Simulation summary

Task: estimate the HSE12s result for a neutral Bi-on-In antisite in MgIn2Bi [P4/mmm] (32-atom cell).
Answer: electronic DOS in a window of about ±0.4 eV centered on the Fermi energy 0.385 states/eV per atom

Task: estimate the DFT-r2SCAN result for W replacing Nb (W(Nb)) (site 3 of 4) in Nb2CN [P3m1] (25% W).
Answer: electronic DOS in a window of about ±0.4 eV centered on the Fermi energy 0.379 states/eV per atom